Calculated properties

The reaction Si-C + HBr → Si-Br + H-C of one molecule with one Si-C bond in CH2-bridged OSG (SiCOH) with CH2 at 25% of the bridging sites (modeled as Si32C16O48H32) (one bond chosen as representative, 1.85 Å long, coordination 2 O + 2 C at the attacked Si and 2 H + 2 Si at the leaving C, angles to the bond at that C 109°, 109°, 110°) was studied in rev-vdW-DF2 on r²SCAN+rVV10 geometries (remark: the same calculation in r2SCAN+rVV10 missed its lab check on reaction energies; the glass is a bond-switching model), where its reaction energy (from the free gas and the empty glass, negative if favourable) equals 0.46 eV.
Within optB88-vdW//rev-vdW-DF2, the reaction cyclo[CH(SiCl3)CHCHCHCH]* → (Cp)* + SiCl3* on Si/Ti-terminated Ti5Si3(0001) (remark: not checked against measurements; the program warned about an electronic state) is found to have a reaction energy (each species adsorbed separately) of -2.51 eV.
the reaction Hf(N(CH3)2)3Cp(NH)* → Hf(N(CH3)2)3(Cp)* + NH* on Hf/N-terminated HfN(100) was studied in optB88-vdW//rev-vdW-DF2 (remark: this method puts whole depositions too far uphill), where its reaction energy (each species adsorbed separately) equals 2.03 eV.
The reaction SH* → S* + H* (decomposition of an adsorbed fragment; the group's H moves to a surface Ge atom that is bonded to its site, and its S atom bonds to a surface Ge atom that is two bonds from its site) at neighbouring atoms of two dimers in one row (Ge-SH and Ge-H) on Ge(001)-(2×1), bare except at the reaction site (2.56 nm² surface cell) was studied in rev-vdW-DF2//r²SCAN+rVV10 (remark: not checked against measurements; a state with two lone dangling bonds may have a lower, spin-polarized form), where its reaction energy equals 0.30 eV.
Within r²SCAN+rVV10, the reaction La-O + HCl → La-Cl + H-O of one molecule with one La-O bond in amorphous LaAlO3 (at one 2.6 Å bond picked for a low product, with the attacked La bonded to 7 O, and the leaving O to 4 La at angles of 97°, 113° and 126° to the bond) (remark: this method missed its lab check on reaction energies; a learned potential made the glass; other bonds change too; the search is unsure in glasses with a metal; the molecule falls apart with no barrier) is found to have a reaction energy (from the free gas and the empty glass, negative if favourable) of -1.58 eV.
the reaction C6H6* → cyclo[CCHCHCHCHCH]* + H* on Mo/Si-terminated tetragonal MoSi2(110) was studied in optB88-vdW//rev-vdW-DF2 (remark: not checked against measurements), where its reaction energy (each species adsorbed separately) equals 0.31 eV.
Within r²SCAN+rVV10//rev-vdW-DF2, CH3C(CH)NH2* dissociation to CH3C(C)NH2* + H* at the (111) surface of platinum (remark: not checked against measurements) is found to have a reaction energy (each species adsorbed separately) of -0.40 eV.
Within rev-vdW-DF2, the reaction cyclo[C(CH)CHCHCHCH]* → cyclo[C(C)CHCHCHCH]* + H* on Rh(100) (remark: not checked against measurements) is found to have a reaction energy (each species adsorbed separately) of -0.06 eV.